DFT results

Crystal	Symmetry	Case	Theory	Remark	Result
monoclinic Li3Cl2Br	C2/m, No. 12	Se incorporated on the Br sublattice, 1/5 substitution	DFT (PBEsol)	doubtful: it relaxed to a cell whose proportions differ from the given one's by over 8%	calculated widest gap near the Fermi level 4.022 eV; calculated gap between filled and empty levels 0.623 eV
monoclinic NaSbO2	C2/c, No. 15	-	DFT (PBEsol)	without LO-TO splitting	highest zone-center phonon 580 cm-1
GaAlB2N4	Cm	(010) surface, 4.2 Å film	PBE+D3(BJ)	-	electron affinity 3.9 eV
CuAuSn	I4/mmm	neutral Au-on-Cu antisite, 30-atom cell, from the pure elements	DFT (PBEsol)	-	formation energy 0.1 eV
monoclinic ordered W0.5Mo0.5O3	Pm, No. 6	two-dimensional structure, 2 ML	SCAN	doubtful	electron affinity 7.1 eV
rhombohedral ordered Sc0.75Al0.25N	R-3m, No. 166	Pb incorporated on the Sc sublattice (site 1 of 2), 1/12 substitution	r2SCAN+SOC	doubtful: it includes the strain energy of another functional's geometry	substitution energy 8.2 eV
tetragonal SrHBr	P4/nmm, No. 129	Te incorporated on the Br sublattice, 1/16 substitution	r2SCAN+rVV10	-	net spin moment of the cell 1 μB; largest spin moment on one atom 0.458 μB
tetradymite (Bi2Te2S)	R-3m	sheet, 1 layer	hybrid DFT (HSE06)	-	ionization potential 5.8 eV
sphalerite (ZnS)	-	In incorporated on the Zn sublattice, 1/16 substitution	MACE-MPA-0+D3(BJ) (machine-learned potential)	-	substitution energy 0.6 eV
monoclinic Ge2Bi3SbTe8	Pm, No. 6	two-dimensional structure, 1 monolayer	rev-vdW-DF2	-	formation energy -0.1 eV/atom
tetragonal ordered Sn0.0625Ge0.0625Si0.875	P-42m, No. 111	neutral Si vacancy (site 3 of 5), 32-atom supercell	DFT (LDA)	-	mean outward shift of the defect site's first shell of neighbours -0.416 Å; largest shift of a host atom 0.440 Å
hexagonal NbSi2	-	(0001) surface plane, film 6.6 angstroms in thickness	DFT (PBE)	doubtful: it includes the strain energy of another functional's geometry	surface energy 2.3 J/m2
Ga3Al3N3As2P	P31m	Zn substituting for Ga (3-fold site), 1 in 9	DFT (r2SCAN)	-	density of states within about 0.4 eV of the Fermi level 0.123 states/eV per atom
orthorhombic ordered W0.5Mo0.5Se2	Pmma, No. 51	two-dimensional structure, 1 monolayer	r2SCAN+rVV10	-	electron affinity 3.8 eV
orthorhombic B3P2N	Cmc21, No. 36	-	DFT (PBE)	-	electron effective mass 0.37 m_e
rhombohedral CdHgAsI	R3m, No. 160	(11-20) surface plane, film 4.4 angstroms in thickness	vdW-DF-cx	-	ionization potential 5.5 eV